Q: What does r²SCAN give for Cd₂SO₆H₂ (#14)?
A: The mean atoms-in-molecules (AIM) charge on Cd is 1.41 e, the mean atoms-in-molecules (AIM) charge on H is 0.61 e, the mean atoms-in-molecules (AIM) charge on S is 4.07 e and the mean atoms-in-molecules (AIM) charge on O is -1.35 e.

Task: estimate the r2SCAN+rVV10 result for scandium zirconium antimonide (ScZrSb₂) (#166).
Answer: mean atoms-in-molecules (AIM) charge on Sc 1.55 e, mean atoms-in-molecules (AIM) charge on Zr 1.53 e and mean atoms-in-molecules (AIM) charge on Sb -1.54 e

Q: What does r²SCAN give for ZrCo3Ge2 (C2/m)?
A: The mean atoms-in-molecules (AIM) charge on Zr is 1.67 e, the mean atoms-in-molecules (AIM) charge on Co is -0.25 e and the mean atoms-in-molecules (AIM) charge on Ge is -0.45 e.

Task: estimate the r²SCAN result for tantalum iron silicide (TaFeSi) (#189).
Answer: mean atoms-in-molecules (AIM) charge on Ta 1.15 e, mean atoms-in-molecules (AIM) charge on Fe -0.15 e and mean atoms-in-molecules (AIM) charge on Si -1.00 e

Q: What does r2SCAN+rVV10 give for lanthanum thorium selenide (La₂ThSe₅) (#62)?
A: The mean atoms-in-molecules (AIM) charge on La is 1.86 e, the mean atoms-in-molecules (AIM) charge on Th is 2.23 e and the mean atoms-in-molecules (AIM) charge on Se is -1.19 e.

Q: What does r²SCAN give for Mn4Co11Ga5 (R-3m)?
A: The mean atoms-in-molecules (AIM) charge on Mn is 0.53 e, the mean atoms-in-molecules (AIM) charge on Co is -0.28 e and the mean atoms-in-molecules (AIM) charge on Ga is 0.20 e.

Task: estimate the r2SCAN+rVV10 result for strontium bismuth fluoride (Sr₂BiF) (#64).
Answer: mean atoms-in-molecules (AIM) charge on Sr 1.45 e, mean atoms-in-molecules (AIM) charge on Bi -1.99 e and mean atoms-in-molecules (AIM) charge on F -0.90 e

Q: What does r2SCAN+rVV10 give for Tl3YPu2Se6 (C2/m)?
A: The mean atoms-in-molecules (AIM) charge on Tl is 0.56 e, the mean atoms-in-molecules (AIM) charge on Y is 1.95 e, the mean atoms-in-molecules (AIM) charge on Pu is 1.72 e and the mean atoms-in-molecules (AIM) charge on Se is -1.18 e.

Task: estimate the r²SCAN result for calcium manganese nitride (Ca₂MnN₂) (#12).
Answer: mean atoms-in-molecules (AIM) charge on Ca 1.41 e, mean atoms-in-molecules (AIM) charge on Mn 0.64 e and mean atoms-in-molecules (AIM) charge on N -1.73 e

Task: estimate the r2SCAN+rVV10 result for Cs3LiPa3Se8 (R-3m).
Answer: mean atoms-in-molecules (AIM) charge on Cs 0.80 e, mean atoms-in-molecules (AIM) charge on Li 0.91 e, mean atoms-in-molecules (AIM) charge on Pa 2.11 e and mean atoms-in-molecules (AIM) charge on Se -1.20 e

Q: What does r²SCAN give for Ca2PdAl3 (R-3m)?
A: The mean atoms-in-molecules (AIM) charge on Ca is 1.30 e, the mean atoms-in-molecules (AIM) charge on Pd is -1.88 e and the mean atoms-in-molecules (AIM) charge on Al is -0.24 e.

Task: estimate the r²SCAN result for intermetallic SrNi₄In (#216).
Answer: mean atoms-in-molecules (AIM) charge on Sr 1.18 e, mean atoms-in-molecules (AIM) charge on Ni -0.36 e and mean atoms-in-molecules (AIM) charge on In 0.28 e

Q: What does r²SCAN give for silver nickel sulfide (AgNi₂S₄) (#227)?
A: The mean atoms-in-molecules (AIM) charge on Ag is 0.46 e, the mean atoms-in-molecules (AIM) charge on Ni is 0.77 e and the mean atoms-in-molecules (AIM) charge on S is -0.50 e.

Task: estimate the r2SCAN+rVV10 result for La₂YCBi (#123).
Answer: mean atoms-in-molecules (AIM) charge on La 1.27 e, mean atoms-in-molecules (AIM) charge on Y 1.50 e, mean atoms-in-molecules (AIM) charge on C -2.16 e and mean atoms-in-molecules (AIM) charge on Bi -1.88 e

Task: estimate the r2SCAN+rVV10 result for C12H10N2O5Pb (Cc).
Answer: mean atoms-in-molecules (AIM) charge on N -1.32 e, mean atoms-in-molecules (AIM) charge on H 0.20 e, mean atoms-in-molecules (AIM) charge on Pb 1.48 e, mean atoms-in-molecules (AIM) charge on C 0.46 e and mean atoms-in-molecules (AIM) charge on O -1.27 e

Task: estimate the r²SCAN result for lithium zinc thiophosphate (LiZnPS₄) (#82).
Answer: mean atoms-in-molecules (AIM) charge on Li 0.89 e, mean atoms-in-molecules (AIM) charge on Zn 0.98 e, mean atoms-in-molecules (AIM) charge on P 1.58 e and mean atoms-in-molecules (AIM) charge on S -0.86 e

Q: What does r²SCAN give for Hf3TiCu2 (P4mm)?
A: The mean atoms-in-molecules (AIM) charge on Hf is 0.59 e, the mean atoms-in-molecules (AIM) charge on Ti is 0.92 e and the mean atoms-in-molecules (AIM) charge on Cu is -1.22 e.

Task: estimate the r2SCAN+rVV10 result for bismuth diselenide (BiSe₂) (#12).
Answer: mean atoms-in-molecules (AIM) charge on Bi 1.12 e and mean atoms-in-molecules (AIM) charge on Se -0.56 e

Task: estimate the r²SCAN result for intermetallic MgZn₅ (#191).
Answer: mean atoms-in-molecules (AIM) charge on Mg 1.58 e and mean atoms-in-molecules (AIM) charge on Zn -0.32 e

Q: What does r²SCAN give for Sr2YAu4Ga3 (P-4m2)?
A: The mean atoms-in-molecules (AIM) charge on Sr is 1.42 e, the mean atoms-in-molecules (AIM) charge on Y is 1.63 e, the mean atoms-in-molecules (AIM) charge on Au is -1.21 e and the mean atoms-in-molecules (AIM) charge on Ga is 0.12 e.

Q: What does r²SCAN give for intermetallic CaPdCu₄ (#187)?
A: The mean atoms-in-molecules (AIM) charge on Ca is 1.41 e, the mean atoms-in-molecules (AIM) charge on Pd is -0.72 e and the mean atoms-in-molecules (AIM) charge on Cu is -0.17 e.

Task: estimate the r²SCAN result for intermetallic RhPdZn₂ (#123).
Answer: mean atoms-in-molecules (AIM) charge on Rh -0.52 e, mean atoms-in-molecules (AIM) charge on Pd -0.43 e and mean atoms-in-molecules (AIM) charge on Zn 0.47 e

Q: What does r²SCAN give for VIr3 (Pm-3m)?
A: The mean atoms-in-molecules (AIM) charge on V is 1.41 e and the mean atoms-in-molecules (AIM) charge on Ir is -0.47 e.

Task: estimate the r²SCAN result for intermetallic Sc₃Mg₂Ru (#65).
Answer: mean atoms-in-molecules (AIM) charge on Sc 1.24 e, mean atoms-in-molecules (AIM) charge on Mg -0.04 e and mean atoms-in-molecules (AIM) charge on Ru -3.62 e

Q: What does r²SCAN give for intermetallic Mg₄GaSn₃ (#25)?
A: The mean atoms-in-molecules (AIM) charge on Mg is 1.51 e, the mean atoms-in-molecules (AIM) charge on Ga is -1.37 e and the mean atoms-in-molecules (AIM) charge on Sn is -1.56 e.

Q: What does r²SCAN give for Cu₂Y₂O₂SeS (#99)?
A: The mean atoms-in-molecules (AIM) charge on Y is 2.16 e, the mean atoms-in-molecules (AIM) charge on Cu is 0.39 e, the mean atoms-in-molecules (AIM) charge on O is -1.41 e, the mean atoms-in-molecules (AIM) charge on Se is -1.11 e and the mean atoms-in-molecules (AIM) charge on S is -1.16 e.

Q: What does r²SCAN give for intermetallic MoIr (#123)?
A: The mean atoms-in-molecules (AIM) charge on Mo is 0.87 e and the mean atoms-in-molecules (AIM) charge on Ir is -0.87 e.

Q: What does r²SCAN give for intermetallic YAu₃Zn₃ (#148)?
A: The mean atoms-in-molecules (AIM) charge on Y is 1.79 e, the mean atoms-in-molecules (AIM) charge on Au is -0.90 e and the mean atoms-in-molecules (AIM) charge on Zn is 0.31 e.

Q: What does r²SCAN give for intermetallic W₂Ir₅Pd (#38)?
A: The mean atoms-in-molecules (AIM) charge on W is 1.31 e, the mean atoms-in-molecules (AIM) charge on Ir is -0.48 e and the mean atoms-in-molecules (AIM) charge on Pd is -0.23 e.

Q: What does r²SCAN give for intermetallic PdGa₃ (#63)?
A: The mean atoms-in-molecules (AIM) charge on Pd is -0.90 e and the mean atoms-in-molecules (AIM) charge on Ga is 0.30 e.

Q: What does r²SCAN give for Y2NiGe6 (Amm2)?
A: The mean atoms-in-molecules (AIM) charge on Y is 1.66 e, the mean atoms-in-molecules (AIM) charge on Ni is -0.59 e and the mean atoms-in-molecules (AIM) charge on Ge is -0.45 e.

Task: estimate the r2SCAN+rVV10 result for Ba₂SiPo₂S₂ (#11).
Answer: mean atoms-in-molecules (AIM) charge on Ba 1.45 e, mean atoms-in-molecules (AIM) charge on Si 1.60 e, mean atoms-in-molecules (AIM) charge on Po -0.82 e and mean atoms-in-molecules (AIM) charge on S -1.42 e